DFT results

Compound & Case & Method & Remark & Nuclear quadrupole interaction constant C_Q(¹¹⁵In) [MHz] \\
\hline
amorphous indium gallium zinc oxide with an atomic ratio of In:Ga:Zn = 4:1:1 & In atom (bonded to 5 O; 3.44 Å from the defect) at an O vacancy with one H 3.5 Å away (charge -1; as H on metal; the missing O was bonded to 2 In and 1 Ga; the metals nearest to the vacant site are In at 1.7 Å, In at 1.8 Å, In at 2.1 Å, In at 3.0 Å and In at 3.6 Å) & LAK on r2SCAN geometries & such values missed their lab check, which had only other elements; a learned potential made the glass; it may ionize in a larger cell; metals trap two of the electrons, and in HSE06 such forms are almost never as stable as charge +1 & 267 \\